DFT results

crystal; symmetry; case; method; remark; result
MnNiZnF6; P42nm; -; r²SCAN+U; -; bulk modulus B 111 GPa
Al2PtLi; Fm-3m; (111)-oriented surface; DFT (PBEsol); -; surface formation energy 1.3 J/m²
Be4Hf3C5; R-3m; -; r2SCAN meta-GGA; -; "G-modulus 205 GPa; E 474 GPa"
AgO; Pm-3n; (310) surface; r2SCAN meta-GGA; perhaps lowered by a distortion; surface formation energy 0.8 J/m²